Simulation summary

Within DFT-HSE06, Au7Si (Fm-3m) is found to have a bulk modulus K of 140 GPa. Within DFT-PBEsol, Cs2Te5 (C2/m) is found to have a bulk modulus K of 18 GPa.